Crystal & Case & Theory & Workfunction [eV] \\
\hline
S2Ta & neutral vacant S site in a sheet, 36-atom host supercell & WC & 5.73 \\